With GGA-PBEsol, we obtain for polar Pca2₁ Hf0.5Zr0.5O2 containing Gd on 6.25% of cation sites together with compensating O-site vacancies on 1.56% of O sites (stress-free, one quasi-random Hf15Zr15Gd2O63 cell, single domain, axis 1 the long one and 3 along the polarization as counted from fluorite) (remark: not checked against measurements) a piezoelectric coefficient d33 of -2.5 pm/V, a piezoelectric coefficient d31 of -1.7 pm/V, a piezoelectric coefficient d32 of -2.7 pm/V, a piezoelectric coefficient d15 of -2.6 pm/V, a piezoelectric coefficient d24 of 8.6 pm/V and a d33,f of a substrate-clamped film along the c axis of -3.93 pm/V.
Calculations on polar Pca2₁ HfO2 containing Pb on 9.38% of cation sites together with compensating O-site vacancies on 4.69% of O sites (stress-free, one quasi-random Hf29Pb3O61 cell, single domain, axis 1 the long one and 3 along the polarization as counted from fluorite) with GGA-PBEsol (remark: not checked against measurements) yield a piezoelectric coefficient d33 of -2.3 pm/V, a piezoelectric coefficient d31 of -4.5 pm/V, a piezoelectric coefficient d32 of -4.9 pm/V, a piezoelectric coefficient d15 of -4.8 pm/V, a piezoelectric coefficient d24 of 6.9 pm/V and a d33,f of a substrate-clamped film along the c axis of -4.95 pm/V.
With GGA-PBEsol, we obtain for Ca/Sn co-substituted wurtzite AlN with cation-site fractions of 8.33% Ca and 8.33% Sn (stress-free, one quasi-random Al40Ca4Sn4N48 cell, single domain) (remark: the same calculation in r2SCAN+rVV10 missed its lab check) a piezoelectric coefficient d33 of 7.9 pm/V, a piezoelectric coefficient d31 of -3.4 pm/V, a piezoelectric coefficient d15 of -4.5 pm/V and a d33,f of a substrate-clamped film along the c axis of 5.39 pm/V.
Calculations on polar orthorhombic (Pca21) ZrO2 with Gd on 6.25% of the cation sites and Nb on 6.25% of the cation sites (stress-free, one quasi-random Zr28Gd2Nb2O64 cell, single domain, axis 1 the long one and 3 along the polarization as counted from fluorite) with GGA-PBEsol (remark: not checked against measurements) yield a piezoelectric coefficient d33 of -2.8 pm/V, a piezoelectric coefficient d31 of -3.0 pm/V, a piezoelectric coefficient d32 of -3.0 pm/V, a piezoelectric coefficient d15 of -3.4 pm/V, a piezoelectric coefficient d24 of 10.9 pm/V and a d33,f of a substrate-clamped film along the c axis of -4.82 pm/V.